RPBE predicts that Si substituting for N in Ga4P3N (P-43m) (1 in 4) (remark: doubtful: it includes the strain energy of another functional's geometry) has a substitution energy of 0.41 eV.